Calculated properties

r2SCAN on r2SCAN+rVV10 geometries run on amorphous InGaZnO₄ with a surface OH density of 6.9 nm⁻², surface Ga atom (bonded to 5 O; 2.7 Å below the adsorbate-free surface's top heavy atom) beside intact adsorbed AlCl3, coverage 0.86 per nm² (remark: one small patch, and a learned potential made the glass; the surface is metastable, as it has a lower form; a bond of the surface opens) finished: Bader charge of Ga (ground state) = 1.94 e, Bader charge of Ga (with the core hole, counting its charge) = 2.32 e
r2SCAN run on the Al vacancy on Al-terminated C2/m CuAl(11-1), top atoms shifted to the lowest form found in the cut's own cell, cell with β = 125° (remark: not checked against measurements; this form of the face wouldn't be stable in equilibrium) finished: effective formation energy (against the bulk, stoichiometric crystal at 300 °C) = 0.21 eV
r2SCAN+rVV10 run on Si₀.₅Ge₀.₅(100)-(2×1), with one F on each dimer atom, etch step (*Ge)(*GeF)(*Si)SiF + F2(g) → (*Ge)(*Si)SiF2 + *GeF2 (F2 breaking the Si-Ge dimer bond), at a site where one Si atom starts bonded to F at 1.59, Si at 2.36, Ge at 2.39, Ge at 2.47 Å, 1.22 nm² cell (remark: one random arrangement of the alloy) finished: zero-point correction to the reaction energy (from the separated reactants to the product) = 0.07 eV
optB88-vdW//rev-vdW-DF2 run on the reaction IrH(PF3)2* → Ir(PF3)2* + H* on Ir(111) (remark: the same calculation in rev-vdW-DF2 missed its lab check) finished: activation barrier from the adsorbed reactant = 0.12 eV